Simulation summary

Compound  Space group  System  Functional  Remark  Result
Re monomer on Zn(0001)  -  -  DFT (PBEsol)  the same calculation in r2SCAN+rVV10 missed its lab check on metal adatoms; functionals disagree on its spin  energy of adsorption from the free atom (negative for stable adsorption) -4.003 eV
SiHMe3 adsorbed on bare GaN(10-10)  -  coverage 1.01 per nm², reacted: split into SiC2H7 (on N) and CH3 (on Ga), 1 Si-C bond opened  HSE06-D3//r2SCAN+rVV10  not checked against measurements; other products may be lower  reaction energy for chemisorption from the gas, with reaction at the surface (negative = exothermic) -2.95 eV
α-cristobalite SiO2(101) with a single-silanol surface concentration of 4.9 × 10¹⁴ cm⁻²  -  reaction O-AlEt2* + H2 → O-AlHEt* + C2H6 (co-reactant's ligand exchange; following O-H* + AlEt3 → O-AlEt2* + C2H6; the grafted Al is bonded to one O and one OH of the surface), 1.63 nm² surface cell  HSE06-D3(BJ)//r2SCAN+rVV10  not checked against measurements  E_ads before reaction (negative = bound) -0.09 eV; overall reaction energy ΔE (isolated reactants → isolated products) -0.27 eV; final-state energy with the by-product desorbed, referenced to the isolated reactants (best site found) -0.45 eV; reaction energy ΔE from non-interacting reactants to adsorbed products, desorption not included 0.04 eV
polar orthorhombic (Pca21) Hf0.5Zr0.5O2 with Ca on 6.25% of the cation sites and compensating vacancies on 3.12% of the O sites  -  (111) film at 0% biaxial strain, one quasi-random Hf15Zr15Ca2O62 cell, uniform polarization reversal with oxygen crossing the cation planes, through Pbcm  r2SCAN+rVV10  this method missed its lab check; real films switch at far lower fields  intrinsic coercive field for forward switching, from the steepest slope of the energy path 18.5 MV/cm; intrinsic coercive field from max. dE/dP along the path, backward switching 17.8 MV/cm
bixbyite diindium trioxide  -  pair made of substitutional magnesium on the indium site and substitutional zirconium on the indium site, charge 0, on the In site with 6 O at 2.18 Å and the In site with 6 O at 2.13 to 2.23 Å, atom: Zr with 6 O at 2.05 to 2.20 Å, part of the defect  HSE06 ΔSCF on r2SCAN geometries  such values missed their lab check, which had only other elements  ΔEB(Zr 3d) relative to Zr_In (q = +1) -0.44 eV
surface step SiH3Cl* → SiH2Cl* + H* on the Ni termination of δ-Ni2Si(100) (cell axes b < a < c) covered beforehand with 2.9 PF3 per nm²  -  1.05 nm² surface supercell  rev-vdW-DF2  this method missed its lab check on clean surfaces' barriers; the layer rearranges into a higher form than its reference, and a lower one may exist  reverse reaction barrier with respect to separately adsorbed products 0.38 eV
amorphous In-Ga-Zn oxide (In:Ga:Zn = 2:1:2)  -  O atom (neighbours In at 2.07 Å (which has 5 O), In at 2.08 Å (5 O), In at 2.09 Å (5 O)), defect-free, quenched sample 5, 1 eV broadening, energy scale calibrated to ZnO's measured peak  r2SCAN with a full core hole  not checked against measurements; a learned potential made the glass  oxygen K-edge photoabsorption cross section at peak 1 of 3 1.01 Mb; absolute height of the 2nd of 3 peaks in the oxygen K-edge absorption spectrum 0.73 Mb; σ_peak (O K-edge XAS, peak 3 of 3) 0.54 Mb
unmodified silver (111)  -  ordered monolayer of the carboxylic acid C13H10O2 (R-COOH → RCOO* + ½ H2, R = biphenyl-4-yl), 3.47 × 10¹⁴ molecules/cm², 1 per cell  optB88-vdW on rev-vdW-DF2 geometries  not checked against measurements  ΔE_rxn per molecule (vs uncoated surface + gas, negative if favourable) -1.21 eV
4H-SiC  P63mc  Al on Si's site next to P on Si's site, 4H polytype, charge 0, on the Si site with 4 C at 1.88 to 1.89 Å, atom: C with 1 P at 1.77 Å, 2 Si at 1.88 to 1.89 Å and 1 Al at 2.01 Å, 1.8 Å from the defect  DFT (r2SCAN)  -  C Bader charge q (ground state) -2.55 e; Bader charge difference Δq of C (defective minus pristine crystal) 0.18 e
Co  P63/mmc  step along [-12-10] on the (10-10) surface, unreconstructed, terrace ending in a close pair of planes, one layer high, from the vicinal (40-41) surface with terraces 15.8 Å wide, lowest-energy edge termination in PBEsol, whose least coordinated atom is Co with 8 neighbours  LDA on rescaled PBEsol geometries  such dipoles came out smaller than the few measured ones  step dipole moment per repeat unit (positive when it reduces the work function) -0.028 D
an SnS-type monolayer of PbSnSSe (Sn and Se above, Pb and S below)  -  relaxed from a polar start  DFT (PBEsol)  not checked against measurements; it has no polar well  in-plane lattice constant along armchair 4.204 Å; length of the zigzag lattice vector 4.204 Å; height difference h between the uppermost and lowermost atomic planes 2.76 Å; off-center displacement of the metal ions along the armchair axis 0.000 Å; electrostatic potential jump across the slab, top minus bottom vacuum -0.638 V
N-substituted o-Hf0.5Zr0.5O2 (Pca2₁, polar) with N on 3.12% of anion sites and compensating vacancies on 1.56% of O sites  -  lattice-matched to the polar phase's (111) plane under +2% biaxial strain, own minimum-energy orientation, cation disorder from a single Hf16Zr16O61N2 SQS  r2SCAN+rVV10  not checked against measurements  pseudocubic short-axis length 5.085 Å; intermediate pseudocubic lattice constant 5.110 Å; longest pseudocubic axis 5.302 Å